compound & symmetry & system & theory & remark & isotropic ¹⁷O hyperfine coupling a [MHz] & axial ¹⁷O hyperfine coupling b (A∥ = a + 2b) [MHz] \\
\hline
alpha-Al2O3 & R-3c & Ge-on-Al substitution paired with a Si-on-Al substitution (Ge(Al)–Si(Al)), charge +1, spin 1/2, about C1 symmetry, nucleus: O with 3 Al at 1.85 to 1.97 Å and 1 Ge at 1.94 Å, 1.94 Å from the atom with the most spin & r2SCAN on HSE06 geometries & this charge is never the stable one; in a test radical the isotropic part was over 25% off the all-electron value & -136 & -19.6 \\